Calculated properties

Within DFT (r2SCAN), a (10-10)-oriented TmAgSi surface (P-62m) (top layer half a layer of Ag, then Si) is found to have a work function φ of 4.20 eV.
a (1 0 1)-oriented Mg surface (I4/mmm) (top layer Mg, then Mg) was studied in DFT (r2SCAN), where its work function φ equals 3.83 eV. In the lab, Mg (P63/mmc) shows a work function of 3.6 eV (thermionic or photoelectric).
Within DFT (r2SCAN), a (0 0 1)-oriented Ca$_2$Ni$_3$ surface (Cmce) (top layer Ca, then 2 Ni) is found to have a work function φ of 2.36 eV.
The (101) surface of Mg3Pd4Ga (I4/mmm) (ending in half a plane of Pd over Mg, Pd and Mg) was studied in DFT (r2SCAN), where its work function φ equals 3.98 eV.
Within DFT (r2SCAN), a (11-20)-oriented Ni$_3$S$_2$ surface (R32) (top layer half a layer of Ni, then 2 Ni) is found to have a work function φ of 4.66 eV.
The (11-20) surface of LaCr6S8 (R-3) (ending in S over CrS) was studied in DFT (r2SCAN), where its work function φ equals 5.06 eV.
Within DFT (r2SCAN), a (0 0 1)-oriented Sr$_2$Rh$_3$IrSb$_4$ surface (P-4m2) (top layer Sr, then Rh) is found to have a work function φ of 2.21 eV.
Within DFT (r2SCAN), a (1 0 1)-oriented YCr$_2$Si$_2$ surface (I4/mmm) (top layer Cr, then Si) is found to have a work function φ of 4.11 eV.
Within DFT (r2SCAN), a (1 0 0)-oriented Hf$_2$Zr$_2$C$_3$ surface (C2/m) (top layer HfZr, then 2 C) is found to have a work function φ of 4.61 eV.
a (1 1 0)-oriented Pr$_2$Ni$_2$Cd surface (P4/mbm) (top layer Ni, then Pr$_2$Ni$_2$) was studied in DFT (r2SCAN), where its work function φ equals 3.75 eV.
Within DFT (r2SCAN), a (10-11)-oriented Ba$_2$CoRhGa$_6$ surface (R-3m) (top layer Ga, then 2 Ga) is found to have a work function φ of 3.31 eV.
The (110) surface of Li2RhAl (F-43m) (ending in Li2RhAl over Li2RhAl) was studied in DFT (r2SCAN), where its work function φ equals 3.78 eV.
a (1 1 0)-oriented YRh$_3$Si$_2$ surface (Imma) (top layer Si, then Rh) was studied in DFT (r2SCAN), where its work function φ equals 4.83 eV.
Within DFT (r2SCAN), a (0001)-oriented YNiCu$_4$ surface (P-6m2) (top layer 3 Cu, then YNiCu) is found to have a work function φ of 4.47 eV.
Within DFT (r2SCAN), a (1 0 0)-oriented MgTiIrAl surface (F-43m) (top layer half a layer of TiAl, then MgIr) is found to have a work function φ of 3.73 eV.
Within DFT (r2SCAN), a (0001)-oriented NiAs-type RhBi surface (top layer Rh, then Bi) is found to have a work function φ of 4.05 eV.
a (1 0 1)-oriented RbCaFe$_4$As$_4$ surface (P4/mmm) (top layer As, then As and Fe) was studied in DFT (r2SCAN), where its work function φ equals 4.38 eV.
Within DFT (r2SCAN), a (1 0 0)-oriented TiFeRhAl surface (F-43m) (top layer FeRh, then TiAl) is found to have a work function φ of 3.96 eV.
a (10-11)-oriented HfZrZn$_6$ surface (P-6m2) (top layer ZrZn, then HfZn) was studied in DFT (r2SCAN), where its work function φ equals 4.03 eV.
Within DFT (r2SCAN), a (1 1 1)-oriented CsCl-type YAu surface (top layer Y, then Au) is found to have a work function φ of 2.55 eV.
a (10-11)-oriented NdPt$_5$ surface (P6/mmm) (top layer half a layer of Pt, then Pt and Pt) was studied in DFT (r2SCAN), where its work function φ equals 5.09 eV.
The (101) surface of DyCoGa5 (P4/mmm) (ending in half a plane of Dy over Ga) was studied in DFT (r2SCAN), where its work function φ equals 3.61 eV.
The (100) surface of Ni19Ge12 (C2) (ending in Ni6Ge3 over Ge) was studied in DFT (r2SCAN), where its work function φ equals 4.90 eV.
a (1 1 1)-oriented ScInGa$_2$ surface (P4/mmm) (top layer ScInGa$_2$, then ScInGa$_2$) was studied in DFT (r2SCAN), where its work function φ equals 4.19 eV.
Within DFT (r2SCAN), a (1 1 1)-oriented antiperovskite PdCu$_3$N surface (top layer PdCu$_3$, then N) is found to have a work function φ of 5.03 eV.
Within DFT (r2SCAN), a (1 0 1)-oriented LaFe$_4$Al$_8$ surface (I4/mmm) (top layer Al, then Fe$_2$Al$_2$) is found to have a work function φ of 4.28 eV.
The (0001) surface of kotulskite (PdTe) (P6$_3$/mmc) (top layer half a layer of Te, then Pd) was studied in DFT (r2SCAN), where its work function φ equals 4.94 eV.
a (1 0 1)-oriented Ca$_2$MgNi$_2$ surface (Immm) (top layer Mg, then Ca) was studied in DFT (r2SCAN), where its work function φ equals 3.23 eV.
a (1 0 1)-oriented Ba$_4$CaMg surface (P4/mmm) (top layer Ba, then Ba and CaMg) was studied in DFT (r2SCAN), where its work function φ equals 2.39 eV.
Within DFT (r2SCAN), the (0001) surface of MgIr2 (P63/mmc) (ending in Ir over Mg) is found to have a work function φ of 3.80 eV.
Within DFT (r2SCAN), a (0 0 1)-oriented CrFe$_3$Al$_2$ surface (Cmmm) (top layer 3 Fe, then Cr$_2$Al) is found to have a work function φ of 3.92 eV.
a (0 0 1)-oriented PrFeGe$_3$ surface (I4mm) (top layer 2 Ge, then Fe) was studied in DFT (r2SCAN), where its work function φ equals 4.15 eV.